Compound; System; Method; Average distance between the defect F atom and 3 neighboring Ga atoms [Å]
GaN; F_N–Zn_Ga pair, defect charge +1, Cs point symmetry; PBEsol at r2SCAN's lattice; 2.139